First-principles data

Compound; Space group; System; Theory; Remark; Result
OH-terminated amorphous SiO2 (4.1 OH nm⁻²); -; N atom (bonded to 2 C and Al) of intact adsorbed Al(NMe2)3, θ = 0.69 nm⁻²; PBEsol ΔSCF on r²SCAN+rVV10 geometries; "not checked against measurements; one small patch, and a learned potential made the glass; the surface is metastable, as it has a lower form; at best metastable, as a reacted form is lower"; core-level N 1s binding-energy shift (relative to N bonded to 2 C and Al in gaseous Al(NMe2)3) -0.18 eV
S substituting for Si at the coincidence interface of C54 TiSi2(001) with Ti-terminated TiN(111); -; one solute per 1.38 nm² of interface, 7:19 surface-cell match, rotation angle 4.2°, TiN under -3.1% and -3.6% in-plane strain, a shortest, c longest; r2SCAN; "not checked against measurements; an idealized interface, with no sites tried inside the TiN; may not be fully relaxed; the host has moments that may be an artifact; the interface was relaxed in a higher electronic state; the conductor would break within itself first"; free-surface segregation energy from a substitutional site in bulk TiSi2 (negative if bound) (solute on the TiN fracture surface) -2.88 eV
the reaction IrF6* + Si(CH3)3* → IrF5* + SiF(CH3)3* on Ir(111); -; -; RPBE//rev-vdW-DF2; this method puts whole depositions too far uphill; reaction energy (each species adsorbed separately) -1.34 eV
amorphous InGaZnO4; -; "Ga atom (bonded to 4 O; 3.37 Å from the defect) at an O vacancy holding one H (charge +1; as H on metal; the missing O was bonded to 1 In, 2 Ga and 1 Zn; nearest metals Zn at 2.0 Å, Ga at 2.2 Å, In at 2.3 Å, Zn at 3.3 Å and Ga at 3.4 Å)"; r2SCAN; "such values missed their lab check; a learned potential made the glass; includes a lasting rearrangement of the glass"; "quadrupole coupling C_Q of ⁷¹Ga 21.9 MHz; field-gradient asymmetry η 0.27"
diamond cubic Si; Fd-3m; B interstitial, net spin moment: 1 μB for charge 0, 0 μB for charge -1; HSE06 + one-dimensional multiphonon theory; "one charge is never the lowest (negative U); from an extrapolated curve; other routes probably dominate; such values missed their lab check badly, and real capture can be far faster"; "direct multiphonon capture cross-section at 300 K (hole capture at charge -1) 6.4e-19 cm²; direct multiphonon capture cross-section at 150 K (hole capture at charge -1) 1.1e-20 cm²; direct multiphonon capture cross-section at 450 K (hole capture at charge -1) 7.2e-18 cm²; direct multiphonon capture coefficient at 300 K (hole capture at charge -1) 9.9e-12 cm³/s; activation energy of the capture cross-section near 300 K (hole capture at charge -1) 0.16 eV"
bare Co(0001); -; "surface Co atom (bonded to 9 Co, and to F of the adsorbate; 0.1 Å above the adsorbate-free surface's top heavy atom; one of 7 alike) beside reacted SF6 (split into F4S (on Co) and 2 × F (on Co)), coverage 1.19 per nm²"; r²SCAN+rVV10; other products may be lower; "shortest bond length Co-Co 2.39 Å; longest bond length Co-Co 2.55 Å; bond length Co-F (to the adsorbate) 2.07 Å"
amorphous In-Ga-Zn oxide (In:Ga:Zn = 1:2:1); -; "In atom (neighbours O at 2.10, 2.16, 2.21, 2.22, 2.25 and 2.34 Å; nearest metal Zn at 2.92 Å; 2.89 Å from the defect) at interstitial H (charge 0; as H on metal; nearest metals Zn at 1.7 Å, Ga at 2.5 Å, Ga at 2.8 Å, Ga at 2.9 Å and In at 2.9 Å)"; r2SCAN; "a learned potential made the glass; this form is never the stable one in HSE06"; "net s spin on the atom (in its PAW sphere) -0.001 electrons; net p spin on the atom (in its PAW sphere) -0.002 electrons; net d spin on the atom (in its PAW sphere) 0.000 electrons"
Nd-doped m-ZrO2 (P21/c), 18.8 cat% Nd, with 4.69% compensating O vacancies; -; 0 GPa, Zr26Nd6O61 quasirandom supercell, single configuration; r2SCAN; not checked against measurements; "shortest edge of the pseudocubic cell 5.241 Å; middle edge of the pseudocubic cell 5.285 Å; longest edge of the pseudocubic cell 5.375 Å"
adsorbate-free AlN(10-10); -; etch step CHF3(g) → CF2 (near the surface, with no covalent bond to it) + F (on 1 Al) + H (on 1 N) (CHF3 breaking its C-F bond), supercell cross-section 0.93 nm²; RPBE//r²SCAN+rVV10; not checked against measurements; "adsorption energy before reaction (negative if bound) -0.02 eV; reaction energy (from the separated reactants to the product) -0.88 eV"
wurtzite BeO doped with 8.33% Mg on the cation sites; -; 0 GPa, Be44Mg4O48 quasirandom supercell, single configuration; r2SCAN; not checked against measurements; longitudinal sound speed along c at open circuit 11.80 km/s
amorphous HfO2 surface with an OH density of 6.7 nm⁻²; -; reaction OH* + triazole → C2H2N3* + H2O (triazole = 1,2,4-triazole), 1.19 nm² slab cell, gas phase at 10 Pa; transition-state theory on ωB97M-V//r²SCAN+rVV10; "r2SCAN+rVV10 missed its lab check on sticking probabilities; a lower path may exist; one patch of a glass that a learned potential made"; "log10 of the net rate per site in s⁻¹, ignoring competing reactions (150 °C) 0.5; log10 of the net rate per site in s⁻¹, ignoring competing reactions (250 °C) 3.5; log10 of the net rate per site in s⁻¹, ignoring competing reactions (350 °C) 4.2; log10 of the net rate per site in s⁻¹, ignoring competing reactions (450 °C) 4.1"
Mo(NH)Br* → MoBr* + NH* on the Mo/N-terminated β-Mo2N(001) surface; -; -; harmonic transition-state theory on rev-vdW-DF2; "this method missed its lab check on barriers; the surface itself rearranges; a much lower path may exist"; "log10 of the forward rate constant in s⁻¹ (200 °C) -0.7; log10 of the forward rate constant in s⁻¹ (300 °C) 1.6; log10 of the forward rate constant in s⁻¹ (400 °C) 3.3; log10 of the backward rate constant in s⁻¹ (300 °C, per site at unit coverages) 6.0"
aqueous half-reaction [MoOF4(H2O)] + H⁺ + e⁻ ⇌ [MoOF3(HF)(H2O)]; -; -; r²SCAN-D4/SMD//B3LYP-D4 with no outer waters; "the same calculation in ωB97M-V/SMD missed its lab check; the method's mean absolute error on like measurements is 0.26 V"; standard reduction potential vs SHE -0.17 V
amorphous In-Ga-Zn oxide (In:Ga:Zn = 2:1:2); -; "In atom (bonded to 5 O; 3.27 Å from the defect) at an O vacancy holding one H (charge +1; as H on metal; the missing O was bonded to 3 In; nearest metals In at 2.1 Å, In at 2.1 Å, In at 2.6 Å, In at 3.3 Å and Zn at 3.5 Å)"; LAK on r²SCAN geometries; "such values missed their lab check, which had only other elements; a learned potential made the glass"; quadrupole coupling C_Q of ¹¹⁵In 173 MHz
an extra La atom in organosilicate glass (SiCOH) with one methyl group to three Si; -; Fermi level at mid-gap; DD-PBE0 on r²SCAN geometries; "not checked against measurements; the glass is a bond-switching model; a higher charge may be more stable"; most stable charge state 1 e
MoSi2; I4/mmm; unsupported (001) film with a thickness of 0.78 nm, made, 6-atomic-layer slab, both surfaces Si-terminated, unrelaxed spacing of 1.29 Å to the subsurface Mo layer, ordered N adlayer (9.7 atoms/nm²) on the top surface, T = 300 K, transport along [010]; PBEsol on rescaled r²SCAN geometries; "not checked against measurements; for the clean film: very sensitive to the Fermi level"; ratio to the clean film's ballistic conductance (along the same crystal direction) 1.30
Si at the coincidence interface of Cu(111) with bcc Ta(110); -; substituting on the most open Cu site, one solute atom per 0.78 nm², matched at 14:10 surface cells, rotated by 10.2°, Ta strained by 3.1% and -2.7%; r2SCAN; "not checked against measurements; an idealized interface, with no sites tried inside the Ta"; segregation energy from a substitutional site in bulk Cu (negative if bound) -0.34 eV
amorphous In-Zn oxide (In:Zn = 1:2); -; "In atom (neighbours O at 2.10, 2.16, 2.19, 2.20 and 2.23 Å; nearest metal Zn at 2.95 Å; 2.63 Å from the defect) at an O vacancy holding one H (charge 0; as H on metal; the missing O was bonded to 1 In and 3 Zn; nearest metals In at 1.9 Å, Zn at 1.9 Å, In at 2.4 Å, In at 2.6 Å and Zn at 3.2 Å)"; LAK on r²SCAN geometries; "a learned potential made the glass; it may ionize in a larger cell; this form is never the stable one in HSE06"; "net s spin on the atom (in its PAW sphere) 0.000 electrons; net p spin on the atom (in its PAW sphere) 0.000 electrons; net d spin on the atom (in its PAW sphere) 0.002 electrons"
gas-phase reaction LiCp → Li + Cp; -; -; a collision-limit estimate on CCSD(T)//PBE0-D3(BJ); not checked against measurements; "log10 of an upper bound on the high-pressure rate constant in s⁻¹ (200 °C) -21.7; log10 of an upper bound on the high-pressure rate constant in s⁻¹ (300 °C) -14.8; log10 of an upper bound on the high-pressure rate constant in s⁻¹ (400 °C) -10.0"
In-O bond breaking by F⁻(aq) in In2O3 modeled as an In(OH)2(H2O)-OIn(OH)2(H2O) cluster; -; with 3 extra explicit water molecules and 1 M etchant, route where the new group first attaches to the metal; r²SCAN-D4/SMD//B3LYP-D4; "this method missed its lab check; includes the metal's uptake of water; the metal may hold too few waters; forms with a further bridge, which can be much lower, were left out"; "Gibbs energy of the reactant complex relative to the separated reactants (25 °C) -30.2 kJ/mol; Gibbs energy of the first transition state relative to the separated reactants (In-F forms, 25 °C) -9.7 kJ/mol; Gibbs energy of the intermediate relative to the separated reactants (with the bond whole and a new group other than water on the metal, 25 °C) -43.1 kJ/mol; Gibbs energy of the second transition state relative to the separated reactants (In-O breaks, 25 °C) -14.8 kJ/mol; Gibbs energy of the product complex relative to the separated reactants (25 °C) -25.4 kJ/mol"
bare Mo(110); -; reaction NH3 → NH2* + H* (dissociative adsorption), 1.12 nm² cell; r²SCAN+rVV10; -; "H-N distance at the transition state (a bond that the reaction breaks) 1.33 Å; lower bound on the transition state's imaginary frequency 1332 cm-1"
wurtzite BeO, 180° domain wall, (21-30) wall plane; -; an IDB* broken by a kink at every 2.5 cells, which steps forward by shifting these kinks along, with both directions across the polar axis strained by -4%; PBEsol; not checked against measurements; "wall energy 302.7 mJ/m²; barrier for the whole wall to move one step 247.3 mJ/m²; change in polarization across the wall 275.1 μC/cm²"
gaseous VO(OH); -; name: hydroxooxovanadium; ωB97M-V//ωB97X-D3(BJ); not checked against measurements; "vertical ionization energy 8.83 eV; adiabatic ionization energy 8.17 eV; vertical electron affinity 1.02 eV; adiabatic electron affinity 1.21 eV; anion vertical detachment energy 1.33 eV"
Sr–Ag pair (neutral atoms, isolated); -; stationary Sr atom bombarded by Ag at the stated lab energy, classical treatment, repulsive wall only, lowest state found; scalar-relativistic r²SCAN; not checked against measurements; "nuclear stopping cross section (at 223 eV) 532 eV Å²; nuclear stopping cross section (at 669 eV) 1020 eV Å²; nuclear stopping cross section (at 2231 eV) 1950 eV Å²; nuclear stopping cross section (at 6693 eV) 3070 eV Å²"
otherwise hydrogen-terminated silicon (001)-(2×1) with one carbon atom just below the adsorption site; -; reaction Si2H6(g) → SiH3* + SiH3* (dissociative adsorption) at the two atoms of one dimer (bare Si and bare Si), periodic surface cell, 2.36 nm²; transition-state theory on HSE06-D3(BJ)//r²SCAN+rVV10 with a ωB97M-V cluster correction; "r2SCAN+rVV10 missed its lab check on barriers; a lower path may exist"; "log10 of the rate constant of crossing the barrier in s⁻¹ (from the adsorbed state, 800 °C) 9.4; log10 of the rate constant of crossing the barrier in s⁻¹ (from the adsorbed state, 1000 °C) 9.9"
the reaction CH3C(C)CH* → CH3CC* + CH* on Al-terminated Al3Ti(110); -; -; RPBE//rev-vdW-DF2; -; activation barrier from the adsorbed reactant 1.57 eV
the gas-phase dissociation TaFCl3 → TaFCl2 + Cl; -; -; r²SCAN-D4//ωB97X-D3(BJ); "not checked against measurements; a ground state's spin is unsure"; bond dissociation energy at 0 K 4.39 eV
amorphous Al2O3 with 7.2 OH per nm²; -; "Mo(CO)6 adsorbed on a full inhibitor layer of acetylacetone (enol) (bound by Hacac + OH* → C5H7O2* + H2O; 3.6 per nm²), 1.11 nm² cell"; transition-state theory on optB88-vdW//r²SCAN+rVV10; "not checked against measurements; one patch of a glass that a learned potential made; the slab has a lower form; with estimated vibrations"; "Arrhenius activation energy of molecular desorption (250 °C) 0.55 eV; log10 of the rate constant of molecular desorption in s⁻¹ (150 °C) 9.8; log10 of the rate constant of molecular desorption in s⁻¹ (250 °C) 11.1; log10 of the rate constant of molecular desorption in s⁻¹ (350 °C) 11.9"
ScAl; Pm-3m; 0.2 at% Sc above stoichiometry; RPBE + transition-state theory with r²SCAN vibrations; "the same calculation in r2SCAN missed its lab check on diffusion in compounds; a lower path may exist"; "Arrhenius activation energy at 300 °C of the net-transport (not tracer) diffusivity of Sc 2.29 eV; log10 of the net-transport (not tracer) diffusivity of Sc in cm²/s at 100 °C -30.4; log10 of the net-transport (not tracer) diffusivity of Sc in cm²/s at 300 °C -19.9; log10 of the net-transport (not tracer) diffusivity of Sc in cm²/s at 400 °C -16.9"
beta-Si3N4; P63/m; substitutional Sb on the N site, N sublattice position coordinated by 3 Si atoms, mean separation 1.74 Å, total spin magnetization 1 μB (charge state +3), 0 μB (charge state +2), metastable state of the +2 defect; HISS; it has rearranged away from the named sites; "mass-weighted displacement ΔQ between the charge states (+3/+2) 2.01 amu^½ Å; largest displacement of an atom between the charge states (+3/+2) 0.15 Å"
antipolar orthorhombic (Pbca) HfO2 with Se on 6.25% of the anion sites; -; stress-free, Hf32O60Se4 cell; r²SCAN+rVV10; not checked against measurements; "shortest edge of the pseudocubic cell 5.069 Å; middle edge of the pseudocubic cell 5.122 Å; longest edge of the pseudocubic cell 5.317 Å"
polar orthorhombic (Pca2_1) HfO2, Y on 3.12% of cation sites, Sc on 3.12% of cation sites, compensating O vacancies on 1.56% of O sites; -; cell relaxed to zero stress, single Hf30YScO63 SQS, all units switched together through Pbcm, oxygen penetrating the cation planes; r²SCAN+rVV10; -; "mean travel of the anions relative to the cations 0.701 Å; effective charge of an anion over its travel -2.03 e"